At the HSE06 on r²SCAN geometries level, an O atom (bonded to 2 In and 2 Ga; 3.95 Å from the defect) at interstitial H (charge +1; as a hydroxyl; nearest metals Ga at 2.4 Å, In at 2.6 Å, Ga at 2.7 Å, Ga at 2.9 Å and Ga at 3.0 Å) in amorphous ternary oxide containing indium and gallium in a mole ratio of 1 to 5 (remark: such values missed their lab check; a learned potential made the glass) shows a C_Q (e²qQ/h) of ¹⁷O of 1.78 MHz.